DFT results

HSE predicts that PdIrBaO₆ in P312 (-2.4% (0001) biaxial strain, out-of-plane dimension fixed) has a maximum local spin moment of 1.320 μ_B, a strain energy of 16.12 meV per atom and an avg. in-plane stress (+ = tension) of -7.493 GPa.
r²SCAN predicts that FeCaOTe in P2₁/m (remark: doubtful: differences from other cells or methods may come from unequal k-meshes, smearings or other settings) has a maximum local spin moment of 3.203 μ_B.
r²SCAN+SOC predicts that YSmO₂Br₂ in Imma has a maximum local spin moment of 4.816 μ_B and a maximum magnitude of the site-projected orbital moment of 0.404 μ_B.
PBEsol+SOC gives Y3MoO6 in R-3 (remark: doubtful) a maximum local spin moment of 2.335 μ_B and a maximum magnitude of the site-projected orbital moment of 0.076 μ_B.